SOGGA run on AlZn2 (Cmcm, No. 63) finished: density of states within about 0.4 eV of the Fermi level = 0.299 states/eV per atom
HSE06 hybrid DFT run on KAcSe2 (R-3m, No. 166) finished: computed band gap = 3.32 eV